Calculations on double perovskite Ba2ZnOsO6 with DFT-PBE yield a net moment of 0.20 μB per atom.
With RPBE, we obtain for HCrO2 (Pm) (+2.4% uniaxial strain along [001], other dimensions held) a net moment of 0.00 μB per atom.
Calculations on PrBi2O4I (P4/mmm) (at 8 GPa) with DFT-PBEsol yield a net moment of 0.23 μB per atom.
With PBE+U, we obtain for LiTi2Ni6O13 (R-3) a net moment of 0.32 μB per atom.
Calculations on CoNiSn2 (Pmm2) (+2.4% uniaxial strain along [100], other dimensions held) with DFT (LDA) yield a net moment of 0.08 μB per atom.
Calculations on beta-manganese dioxide with DFT-PBE (remark: not the ground state) yield a net moment of 1.00 μB per atom.
Calculations on RuCoNi2 (R-3m) with PBE+D2 yield a net moment of 0.67 μB per atom.
With vdW-DF-cx, we obtain for RuCo6 (Cmcm) a net moment of 1.18 μB per atom.
Calculations on CoNiCu (Imm2) (+1.5% biaxial strain in the (100) plane) with DFT-PBEsol yield a net moment of 0.75 μB per atom.
With PBE+U, we obtain for Li3VRuO5 (P-1) a net moment of 0.10 μB per atom.
With DFT-r2SCAN, we obtain for H4MnO2Br2 (C2/m) (+3% uniaxial strain along [010], other dimensions held) (remark: not the ground state) a net moment of 0.56 μB per atom.
With revPBE, we obtain for RuNbO4 (Cmmm) (+2.4% biaxial strain in the (100) plane, other dimensions held) a net moment of 0.07 μB per atom.
Calculations on RbCrAsO4 (P-1) with DFT-r2SCAN yield a net moment of 0.57 μB per atom.
With DFT (LDA), we obtain for H12CrAs4Cl2I (C2/m) a net moment of 0.15 μB per atom.
With DFT-PBEsol, we obtain for bismuth ferrite (BiFeO3) (R3c) (+1.5% biaxial strain in the (0001) plane, other dimensions held) (remark: not the ground state) a net moment of 0.67 μB per atom. As measured, BiFeO3 (perovskite) has a saturation moment per atom of 0.01 μB (in a saturating field, 5 K, weak ferromagnetism of canted antiferromagnet, epitaxial film, SQUID magnetometry).
With DFT-PBE, we obtain for PdNi5 (P-6m2) a net moment of 0.60 μB per atom.